Computed values

ThIrBi, (110)-oriented film, around 7 angstroms thick, outermost thorium swapped out for yttrium
functional: GGA-PBEsol
D(E) averaged from about 0.2 eV below to about 0.2 eV above EF: 0.876 states/eV per atom

Cu₆Al in R3̄m
functional: HSE
remark: doubtful: it includes the strain energy of another functional's geometry
enthalpy of formation: -0.01 eV per atom

Au3In5Sn in Imm2, (100) surface, 9.2 Å film
functional: r2SCAN+SOC
remark: doubtful: it includes the strain energy of another functional's geometry
specific surface energy: 0.67 J/m^2

CdHgZn2S4 in Pm, neutral Zn-on-Cd antisite, 32-atom cell, from the pure elements
functional: HSE
defect formation energy: -0.45 eV

BaIn₂Te₄ in I422, (100) surface plane, 8.5 Å thick
functional: HSE
computed lowest direct bandgap: 2.308 eV

CrNi5 in P-62m, Al substituting for Ni (next to 3 Cr and 9 Ni), 1 in 30
functional: r²SCAN
D(E) averaged from about 0.4 eV below to about 0.4 eV above EF: 1.179 states/eV per atom
spin polarization near the Fermi level: -15.83 %
M_tot per cell: 32.18 μ_B
largest atomic spin magnetic moment: 2.561 μ_B

Mn8P2Sb5As in Cm
functional: r²SCAN
remark: doubtful: it relaxed to a cell whose proportions differ from the given one's by over 8%
D(E) averaged from about 0.4 eV below to about 0.4 eV above EF: 0.430 states/eV per atom
spin polarization near the Fermi level: 7.50 %
largest atomic spin magnetic moment: 3.936 μ_B
mixing energy relative to Mn₄PAs₃ and Mn₄PSb₃ in the Pm structure: 25.13 meV atom⁻¹

La₂ScGe₂ in P4/mbm, neutral Ge interstitial (Geᵢ), vs. pure elements, 30 atoms/cell
functional: HSE
remark: doubtful: it includes the strain energy of another functional's geometry
defect formation energy: -0.52 eV

Ca₂TiRh₄As₃ in P4̄m2, P-on-As substitution (PAs) (4-fold site), 1 out of 9
functional: HSE
D(E) averaged from about 0.4 eV below to about 0.4 eV above EF: 0.426 states/eV per atom

ordered Hf₀.₃₇₅Zr₀.₆₂₅N in P3m1
functional: r²SCAN
lattice parameter along the a axis: 3.170 angstrom
cell parameter along the c axis: 21.86 angstrom

LaCo2 in Fd-3m, Rh substituting for Co, 25% Rh
functional: OFR2
D(E) averaged from about 0.4 eV below to about 0.4 eV above EF: 0.927 states/eV per atom
spin polarization near the Fermi level: -37.44 %
M_tot per cell: 2.151 μ_B
largest atomic spin magnetic moment: 0.939 μ_B

SrAgO₂ in C2/m, Au-on-Ag substitution (AuAg) (10-fold site), 1 out of 6
functional: optB88-vdW
remark: doubtful: it includes the strain energy of another functional's geometry
substitution energy E_sub: 0.13 eV